First-principles data

rev-vdW-DF2 predicts that AlClI2* on Al/Cu-terminated θ-CuAl2(101) (remark: this method missed its lab check on binding energies; some starts fell apart, so it may be short-lived) has a ΔG_ads (harmonic approximation, 200 °C, 10 Pa) of -0.55 eV, a ΔG_ads (harmonic approximation, 300 °C, 10 Pa) of -0.29 eV and a ΔG_ads (harmonic approximation, 400 °C, 10 Pa) of -0.04 eV.
r2SCAN+rVV10//rev-vdW-DF2 predicts that adsorbed CH3CH(CH3)NCCH2 on the Al/Cu-terminated (001) facet of the η2 phase of CuAl (lattice parameters a > c > b) (remark: the same calculation in rev-vdW-DF2 missed its lab check on binding energies) has a ΔG_ads (harmonic approximation, 200 °C, 10 Pa) of -1.28 eV, a ΔG_ads (harmonic approximation, 300 °C, 10 Pa) of -0.97 eV and a ΔG_ads (harmonic approximation, 400 °C, 10 Pa) of -0.66 eV.
rev-vdW-DF2 gives Al(CH3CH(CH2)CH3)2(CH2CHCH2) adsorbed at the Al termination of NiAl(100) (remark: this method missed its lab check on binding energies) a ΔG_ads (harmonic approximation, 200 °C, 10 Pa) of -1.61 eV, a ΔG_ads (harmonic approximation, 300 °C, 10 Pa) of -1.29 eV and a ΔG_ads (harmonic approximation, 400 °C, 10 Pa) of -0.97 eV.
r2SCAN+rVV10//rev-vdW-DF2 predicts that CH3OH adsorbed on Al/Ru-terminated RuAl(110) (remark: the same calculation in rev-vdW-DF2 missed its lab check on binding energies; the slab's lower magnetic state isn't used) has a ΔG_ads (harmonic approximation, 200 °C, 10 Pa) of 0.36 eV, a ΔG_ads (harmonic approximation, 300 °C, 10 Pa) of 0.59 eV and a ΔG_ads (harmonic approximation, 400 °C, 10 Pa) of 0.82 eV.
r2SCAN+rVV10//rev-vdW-DF2 predicts that MeCpH adsorbed on Ir(100) (MeCpH: 1-methylcyclopentadiene) (remark: the same calculation in rev-vdW-DF2 missed its lab check on binding energies) has a ΔG_ads (harmonic approximation, 200 °C, 10 Pa) of -2.03 eV, a ΔG_ads (harmonic approximation, 300 °C, 10 Pa) of -1.72 eV and a ΔG_ads (harmonic approximation, 400 °C, 10 Pa) of -1.42 eV.
rev-vdW-DF2 gives atomic I adsorbed on Al-terminated D023-ZrAl3(110) (remark: this method missed its lab check on binding energies) a ΔG_ads (harmonic approximation, 200 °C, 10 Pa) of -2.12 eV, a ΔG_ads (harmonic approximation, 300 °C, 10 Pa) of -1.92 eV and a ΔG_ads (harmonic approximation, 400 °C, 10 Pa) of -1.71 eV.
optB88-vdW//rev-vdW-DF2 gives Ni(CO)4* on Al-terminated Ni2Al3(10-11) (remark: the same calculation in rev-vdW-DF2 missed its lab check on binding energies) a ΔG_ads (harmonic approximation, 200 °C, 10 Pa) of -0.89 eV, a ΔG_ads (harmonic approximation, 300 °C, 10 Pa) of -0.58 eV and a ΔG_ads (harmonic approximation, 400 °C, 10 Pa) of -0.27 eV.
rev-vdW-DF2 gives adsorbed CH2CHCCH on Rh(100) (remark: this method missed its lab check on binding energies) a ΔG_ads (harmonic approximation, 200 °C, 10 Pa) of -2.72 eV, a ΔG_ads (harmonic approximation, 300 °C, 10 Pa) of -2.42 eV and a ΔG_ads (harmonic approximation, 400 °C, 10 Pa) of -2.12 eV.